Calculated properties

| Crystal | Space group | System | Method | Remark | Defect formation enthalpy ΔHf [eV] |
|---|---|---|---|---|---|
| ZrAsS | C2/m, #12 | neutral interstitial nitrogen (N(i)), supercell size: 30 atoms, reference: pure elements | r2SCAN+SOC | doubtful: it includes the strain energy of another functional's geometry | 0.92 |